First-principles data

With SevenNet-l3i5 (machine-learned potential), we obtain for Mg6CuGa2 (P-62m, no. 189) a compression modulus of 47 GPa. Calculations on YGe3 (Cmcm, no. 63) (P = 2 GPa) with DFT (PBEsol) yield a compression modulus of 92 GPa. With DFT (PBEsol), we obtain for Fe2InSi (P4/mmm, no. 123) a compression modulus of 153 GPa. With DFT (PBEsol), we obtain for Ba2SrBr6 (P-62m, no. 189) a compression modulus of 34 GPa. With rev-vdW-DF2, we obtain for Sc2CI2 (P-3m1, no. 164) a compression modulus of 42 GPa. With DFT (r2SCAN), we obtain for Sn2ZnN (P63/mmc, no. 194) a compression modulus of 66 GPa. Calculations on TaZnAl2 (I4/mmm) with DFT (r2SCAN) yield a compression modulus of 142 GPa. With PET-OMat-S (machine-learned potential), we obtain for Ti2VIr2CoAl2 (I-4, no. 82) a compression modulus of 178 GPa.